Calculated properties

TiC in Fm-3m, added Na atom, having taken the site of one C, which it pushed off
functional: DFT (r2SCAN)
Bader charge of Na: 0.70 e
magnetic moment of Na: 0 μB
relaxation volume: 18.1 Å³
shortest Na-C distance: 2.29 Å
shortest Na-Ti distance: 2.31 Å

Na_i in amorphous Zr41Si11N48, initial guess: largest voids, structure relaxed, mean across sites
functional: DFT (r2SCAN)
remark: a learned potential made the glass
Bader charge of Na (at the easiest hop's saddle): 0.80 e
Bader volume of Na (at the easiest hop's saddle): 8.0 Å³
magnetic moment of Na (at the easiest hop's saddle): 0 μB
distance from Na to its nearest atom (at the easiest hop's saddle): 2.21 Å